Simulation summary

When the gas-phase reaction Al(CH3CH(CH2)CH3)2(CH2CHCH2) → AlH(CH3CH(CH2)CH3)(CH2CHCH2) + CH3C(CH2)CH3 is calculated with ωB97M-V//PBE0-D3(BJ) (remark: this method missed its lab check), the enthalpy change for the reaction at 298 K is 103.1 kJ mol⁻¹.
We ran CCSD(T)//PBE0-D3(BJ) on the gas-phase reaction GeCl3(StBu) → GeCl3(SH) + Me2C=CH2 (remark: not checked against measurements) and found that its ΔH(298 K) of reaction is 83.6 kJ mol⁻¹.